Simulation summary

Q: What does MACE-MPA-0 (machine-learned potential) give for In3Al2As3Sb2 in R3m?
A: The formation enthalpy is -0.20 eV atom⁻¹.

Task: estimate the HSE06 result for CsIn4I5 in I4/m (remark: doubtful: it includes the strain energy of another functional's geometry).
Answer: formation enthalpy -0.80 eV atom⁻¹

Q: What does HSE06 give for AsPO4 in Cmcm (remark: doubtful: it includes the strain energy of another functional's geometry)?
A: The formation enthalpy is -1.77 eV atom⁻¹.

Q: What does PBEsol give for WHfO4 in Imm2 (remark: doubtful)?
A: The formation enthalpy is -2.32 eV atom⁻¹.

Q: What does LDA give for Ag9Au in P4/mmm (remark: doubtful: it includes the strain energy of another functional's geometry)?
A: The formation enthalpy is 0.02 eV atom⁻¹.

Q: What does mBEEF give for TiPtCuZn in I-4m2 (remark: doubtful: it includes the strain energy of another functional's geometry)?
A: The formation enthalpy is -0.59 eV atom⁻¹.

Task: estimate the vdW-DF3-opt2 result for VMoPd in P4/nmm (remark: doubtful: it includes the strain energy of another functional's geometry).
Answer: formation enthalpy -0.15 eV atom⁻¹

Task: estimate the HSE06 result for Sc2InAl2GaN6 in Pm.
Answer: formation enthalpy -1.00 eV atom⁻¹

Q: What does r2SCAN+rVV10 give for CsNaK2I4 in P2/m?
A: The formation enthalpy is -1.81 eV atom⁻¹.

Q: What does PBEsol give for ScAu2Si2 in I4/mmm?
A: The formation enthalpy is -0.46 eV atom⁻¹.

Task: estimate the PBEsol result for CuInAu2Sn2 in R3m.
Answer: formation enthalpy -0.11 eV atom⁻¹

Task: estimate the MACE-MPA-0 (machine-learned potential) result for CaScNi2Al4 in Amm2.
Answer: formation enthalpy -0.54 eV atom⁻¹